According to PBEsol, Sr3Ti2VN6 (P2_1/m) has a density of 4.90 g/cm3, an energy relative to the most stable decomposition products of 56 meV per atom and a total DOS at the Fermi energy of 0.16 per eV per atom.